Simulation summary

We ran r2SCANh on ScInTe₂ [R3̄m, no. 166] and found that its net magnetization is 0.00 Bohr magnetons per atom.